| Compound | Space group | Case | Method | Remark | Result |
|---|---|---|---|---|---|
| Ge2SSe | Pmn2_1, #31 | -0.5% biaxial strain in the (010) plane | rev-vdW-DF2 | - | mean atomic volume 22.1 Å³ per atom |
| NaBiO2 | P4mm | - | PBE+D3(BJ) | doubtful | reciprocal of the direction-averaged inverse hole effective mass 1.660 m0 |
| rhenium chloride (ReCl6) | R-3, #148 | at 4 GPa | r²SCAN+rVV10 | - | density of states N(E) averaged over approximately EF ± 0.2 eV 0.412 states/eV per atom; spin polarization near the Fermi level 99.25 %; largest single-site spin moment (m_max) 0.939 Bohr magnetons |
| tantalum niobium nitride (TaNb3N4) | C2, #5 | C2 order with 44% unlike pairs | SCAN | - | density of states N(E) averaged over approximately EF ± 0.4 eV 0.090 states/eV per atom |
| Ti3Mn3InBi | Amm2 | - | PET-OMat-S (machine-learned potential) | - | mean atomic volume 17.2 Å³ per atom |
| magnesium zinc oxide (MgZnO2) | C2/c, #15 | - | DFT-LDA | - | mean atomic volume 9.2 Å³ per atom |
| indium hafnium tungsten oxide (In2HfWO7) | Cm, #8 | - | PET-OMat-S (machine-learned potential) | - | G_Hill 29.30 GPa; Young's modulus E in the Hill approximation 80.34 GPa |
| tin germanide (SnGe2) | P-6m2, #187 | +2% biaxial strain in the (0001) plane, other dimensions held | DFT (PBE) | - | average nearest-neighbor distance 2.597 Å; shortest Ge–X distance (X in the first shell) 2.520 Å; distance from Ge to its farthest first-shell neighbor 2.721 Å |